Computed values

GaFeLa₂O₆ (#14) by r2SCAN+U => elastic constant (C46) 2.7 GPa
Ga₃InSr₃ (#12) by r²SCAN => elastic constant (C46) 2.5 GPa
Zn₃Co₂Hf₃ (#189) by r²SCAN => elastic constant (C11) 169 GPa, elastic constant (C12) 103 GPa, elastic constant (C13) 105 GPa, elastic constant (C33) 181 GPa, elastic constant (C44) 66.1 GPa
GaInCuAgSe₄ (#82) by r2SCAN+rVV10 => elastic constant (C11) 81.0 GPa, elastic constant (C12) 55.4 GPa, elastic constant (C13) 54.9 GPa, elastic constant (C33) 76.1 GPa, elastic constant (C44) 27.8 GPa, elastic constant (C66) 29.7 GPa